{"compound": "rutile (TiO2)", "system": "Cr substitutional on Ti (CrTi)", "method": "r2SCAN with HSE06 band edges", "remark": "this method missed its lab check", "highest stable charge [e]": 2, "lowest stable charge [e]": -1}
{"compound": "cubic Y2O3", "space_group": "Ia-3, no. 206", "system": "N substitutional on O (NO)", "method": "r2SCAN with HSE06 band edges", "remark": "a further charge may be stable; this method missed its lab check", "highest stable charge [e]": 3, "lowest stable charge [e]": -1}
{"compound": "corundum-type Ga2O3", "system": "Br substitutional on O (BrO)", "method": "r2SCAN with HSE06 band edges", "remark": "this method missed its lab check", "highest stable charge [e]": 1, "lowest stable charge [e]": 0.00}
{"compound": "Al7BN8", "space_group": "Cm, no. 8", "system": "H in an interstitial position (H_i), chemically ordered alloy", "method": "r2SCAN with HSE06 band edges", "remark": "a lower state may be missing", "highest stable charge [e]": 1, "lowest stable charge [e]": -1}